{"compound": "monoclinic IrMgO₄", "space_group": "P2₁/c", "method": "DFT (r2SCAN)", "net magnetic moment μ [Bohr magnetons per atom]": 0.00}
{"compound": "orthorhombic Cu₂S₄SnTl₂", "space_group": "Ibam", "method": "HSEsol", "net magnetic moment μ [Bohr magnetons per atom]": 0.00}